{"formula": "transition state for the gas-phase ligand-exchange reaction MoBr4 + BCl3 → MoBr3Cl + BBrCl2", "case": "triplet path, step 2 of 2", "xc": "ωB97X-D3(BJ)", "r(B–Br) for the bond made in the reaction [Å]": 1.99, "Mayer bond order of the B–Br bond formed in the reaction": 0.99}
{"formula": "transition state for the gas-phase ligand-exchange reaction NbBr5 + BCl3 → NbBr4Cl + BBrCl2", "case": "singlet path, step 2 of 2", "xc": "ωB97X-D3(BJ)", "r(B–Br) for the bond made in the reaction [Å]": 1.99, "Mayer bond order of the B–Br bond formed in the reaction": 0.99}